Ag1 Cu1 In2 S4 [#82], free holes by HSE06+SOC -> thermopower at 300 K for a doping level of 1e+18 cm⁻³ 600 μV K⁻¹, thermopower at 300 K for a doping level of 1e+19 cm⁻³ 405 μV K⁻¹, thermopower at 300 K for a doping level of 1e+20 cm⁻³ 222 μV K⁻¹, thermopower at 300 K for a doping level of 1e+21 cm⁻³ 73 μV K⁻¹